SbCO2I3 (P4/mmm)
functional: r²SCAN+rVV10
theoretical band gap: 0.00 eV

half-Heusler BiCuMg
functional: r²SCAN
theoretical band gap: 0.00 eV

HfZnSe₃ (Cmc2₁)
functional: HSE06+D3
theoretical band gap: 1.47 eV

TlInBr2 (Pmmn)
functional: DD-RSH-CAM with spin-orbit coupling
theoretical band gap: 2.41 eV

HfCuLiSe₃ (Cmc2₁)
functional: GGA-PBE
theoretical band gap: 0.52 eV

Mo₂Zr Laves phase
functional: r²SCAN
theoretical band gap: 0.00 eV
measured: band gap = 0 eV (Laves, a metal, no gap)

GaTlO₂ (Ima2)
functional: HSE
theoretical band gap: 3.26 eV

Al₅NiCoLa (Imm2)
functional: r²SCAN
theoretical band gap: 0.00 eV

In₆BaGe₂ (P4/mmm)
functional: r²SCAN
theoretical band gap: 0.00 eV

Ni₂TlS₃ (R3̄m)
functional: HSE
theoretical band gap: 1.21 eV

TiNbRhH2 (P4/nmm)
functional: r²SCAN
theoretical band gap: 0.00 eV

CdGeO₃ (C2/c)
functional: HSE
theoretical band gap: 3.31 eV

SnAs (Pm3̄m)
functional: r²SCAN
theoretical band gap: 0.00 eV

BeHgCl₄ (P4₂/m)
functional: HSE
theoretical band gap: 4.69 eV

CaCu4P2 (R-3m)
functional: HSE
theoretical band gap: 0.00 eV

w-BN (P63mc)
functional: GW (G0W0 from r²SCAN)
theoretical band gap: 7.37 eV
measured: BN (phase not stated): band gap = 5.8 eV (298 K)

GaSc₂C MAX phase
functional: GGA-PBE
theoretical band gap: 0.00 eV

ScLiS₂ (P3m1)
functional: HSE
theoretical band gap: 2.95 eV

RbCdHfF7 (Cmcm)
functional: r²SCAN
theoretical band gap: 6.02 eV

Ta₄NaRb₃O₁₂ (Amm2), no spin
functional: r²SCAN
theoretical band gap: 2.78 eV

RbCON (R3̄c)
functional: r²SCAN
theoretical band gap: 5.20 eV

CoBaLiH₆ (R3m)
functional: HSE
theoretical band gap: 4.34 eV

NaLiPo (P4/nmm)
functional: r²SCAN+rVV10
theoretical band gap: 1.91 eV

TlPdCsAs₂ (Imma)
functional: r²SCAN
theoretical band gap: 0.19 eV